Calculated properties

compound & symmetry & system & functional & remark & result \\
\hline
NaLi2MoF6 & R-3 & - & hybrid DFT (HSE06) & - & directionally averaged hole effective mass (harmonic mean) 8.702 mₑ; max. atomic spin moment ms 2.621 Bohr magnetons \\
LiCuZnHfS4 & No. 16 & ε_[010] = +2%, uniaxial & DFT (r2SCAN) & - & directionally averaged hole effective mass (harmonic mean) 1.425 mₑ; E(ε) − E(0) 0.802 meV/atom; uniaxial stress σ (positive in tension) 0.743 GPa \\
RbCuF6 & No. 166 & using the RbAgF6 cell parameters & DFT-PBEsol & doubtful & directionally averaged hole effective mass (harmonic mean) 4.883 mₑ \\
ordered Cs0.5K0.5Te0.5Se0.5 & No. 156 & ε_[11-20] = +1.2%, uniaxial & mTASK & - & directionally averaged hole effective mass (harmonic mean) 2.865 mₑ \\
ordered Cd0.375Hg0.125Zn0.5Se & No. 160 & at 4.5 GPa & DFT (r2SCAN) & - & directionally averaged hole effective mass (harmonic mean) 0.333 mₑ \\
Ge2ZrSnO6 & Pm & - & DFT-PBEsol & - & directionally averaged hole effective mass (harmonic mean) 1.173 mₑ \\
C4HN5 & P21/c & +1.5% uniaxial strain along [100] & r²SCAN+D3(BJ) & - & directionally averaged hole effective mass (harmonic mean) 5.907 mₑ \\
SiO2 & No. 19 & +0.5% equibiaxial strain in (001) & DFT (r2SCAN) & - & directionally averaged hole effective mass (harmonic mean) 1.789 mₑ \\